{"compound": "Na₁₂Ce₇O₁₉(O₂)", "space_group": "P1", "method": "HSE", "theoretical energy band gap [eV]": 3.64}